{"compound": "InN", "space_group": "P6₃mc", "system": "30° 1/3⟨1-100⟩ partial dislocation on the basal plane, Burgers vector 1/3⟨1-100⟩, line along ⟨11-20⟩, glide plane (0001), core structure: glide set, unreconstructed, dipole array with cores 17 Å apart", "method": "r2SCAN meta-GGA", "remark": "not checked against measurements", "prelogarithmic elastic factor [eV/Å]": 0.128, "excess volume per unit length (mean of the In and N cores) [Å³/Å]": 1.6}